HSE06 + spin-orbit coupling predicts that electron carriers in BaNiN3 (barium nickel nitride) (C2/m) has a thermopower at 600 K for a doping level of 1e+18 cm⁻³ of -751 μV K⁻¹, a thermopower at 600 K for a doping level of 1e+19 cm⁻³ of -552 μV K⁻¹, a thermopower at 600 K for a doping level of 1e+20 cm⁻³ of -355 μV K⁻¹ and a thermopower at 600 K for a doping level of 1e+21 cm⁻³ of -166 μV K⁻¹.
r²SCAN + spin-orbit coupling predicts that Zr3Mn2Pt intermetallic (P4/mmm) has a magnetic anisotropy energy density of 1.43 MJ/m³ and an E_MCA of 0.50 meV per magnetic atom.
r²SCAN+rVV10 gives 197Au Mössbauer spectroscopy of Ba2PtAuN (barium platinum gold nitride) (P4/mmm) a QS(Au) of -0.79 mm/s, a main component Vzz of the EFG tensor at Au of -7.48 ×10²¹ V/m² and a ηQ(Au) of 0.00.
HSE06 predicts that a vacant antimony site in half-Heusler TaRuSb has a (2-/3-) thermodynamic transition level below the conduction band edge of 0.19 eV.
r²SCAN + spin-orbit coupling gives TiNi5Pt6 intermetallic (Cmmm) a Ti orbital moment for magnetization along the a axis of -0.013 μB and an orbital moment of Ti for c-axis magnetisation of -0.018 μB.
r2SCAN predicts that Cs2LiNiCl6 (P-3m1) has a magnon stiffness constant D of 180 meV Å² and an A_exch of 0.28 pJ/m.
r²SCAN+rVV10 and r²SCAN predicts that Ba2YGaS5 (Cmc21) has a hole polaron effective mass of 2.1 m0.
r2SCAN gives 197Au Mössbauer spectroscopy of La2Mg4PdAu intermetallic (Amm2) a QS(Au) of 3.17 mm/s, a main component Vzz of the EFG tensor at Au of 29.5 ×10²¹ V/m² and a ηQ(Au) of 0.29.
r2SCAN predicts that Mn2Ir5SiB2 (P4/mbm) has a main component Vzz of the EFG tensor at B of 0.17 ×10²¹ V/m², a B quadrupolar coupling magnitude of 0.170 MHz and a frequency of the uppermost B NQR line of 0.093 MHz.
DD-RSH-CAM predicts that boron substituting for germanium in Sr2GaGeN (P21/m) (remark: further charges may be stable) has a (0/1-) thermodynamic transition level above the valence band edge of 0.09 eV and a (0/1-) thermodynamic transition level below the conduction band edge of 0.42 eV.
r²SCAN+rVV10 predicts that a neutral vacant yttrium site in RbYGeSe3 (P21/m) (yttrium chemical potential at its upper limit) (remark: ends as Ge on Y's site beside a vacancy of Ge) has a formation energy E_f of 7.0 eV.
r2SCAN predicts that SrAgGe (strontium silver germanide) (P-6m2) has a visible transmittance T_vis at a film thickness of 10 nm of 43 %.